DFT results

Within r²SCAN ΔSCF on r²SCAN+rVV10 geometries, a surface Ru atom (bonded to 6 Al and 4 Ru, and to N of the adsorbate; 0.1 Å above the adsorbate-free surface's top heavy atom) beside reacted Sn(NMe2)4 (split into C6H18N3Sn (on Al and Ru) and C2H6N (on Al and Ru)) on clean (110) surface of RuAl (adsorbate coverage of 1.00 per nm²) (remark: its lab check passed, but had no case like this; other products may be lower) is found to have a core-level Ru 3d5/2 binding-energy shift (relative to the substrate's own line) of 0.06 eV, an initial-state part of the Ru 3d5/2 shift (relative to the substrate's own line) of 0.19 eV and a final-state (screening) part of the Ru 3d5/2 shift (relative to the substrate's own line) of -0.13 eV.